With the study of adsorption in the RPA (on RPBE's orbitals and structures), we obtain for a (001)-oriented surface of Ru-Ga compound Ru<sub>3</sub>Ga (C2/m) (sites: 2) an energy of CO on one atom less that at its best other site, in the RPA of -0.05 eV.